When RbKNa2Li12Si4O16 [I4/m, no. 87] is calculated with DFT (r2SCAN), the energy offset between the first and second valence bands is 0.02 eV.

We ran DFT (r2SCAN) on AlOF [Pnma, no. 62] and found that its energy offset between the first and second valence bands is 0.00 eV.

When C7H7KO6S [P-1] is calculated with r2SCAN+rVV10, the energy offset between the first and second valence bands is 0.13 eV.

When CaSO3 [Ama2, no. 40] is calculated with DFT (r2SCAN), the energy offset between the first and second valence bands is 0.53 eV.

When Tm3Au3Sb4 [I-43d] is calculated with DFT (r2SCAN), the energy offset between the first and second valence bands is 0.00 eV.

We ran DFT (r2SCAN) on YAuOSe [P2_1, no. 4] and found that its energy offset between the first and second valence bands is 0.00 eV.

When BaSn(AsO4)2 [C2/m, no. 12] is calculated with DFT (r2SCAN), the energy offset between the first and second valence bands is 0.01 eV.

We ran r2SCAN+rVV10 on CsCu2Br2Cl [Cmcm, no. 63] and found that its energy offset between the first and second valence bands is 0.10 eV.

We ran DFT (r2SCAN) on PbSeO4 [P2_1/c, no. 14] and found that its energy offset between the first and second valence bands is 0.01 eV.

We ran r2SCAN+rVV10 on Na2TiCl6 [R-3] and found that its energy offset between the first and second valence bands is 0.12 eV.

We ran r2SCAN+rVV10 on Rb4InAsCl12 [P4/mmm, no. 123] and found that its energy offset between the first and second valence bands is 0.11 eV.

When C9H12INO3 [P2_1, no. 4] is calculated with r2SCAN+rVV10, the energy offset between the first and second valence bands is 0.03 eV.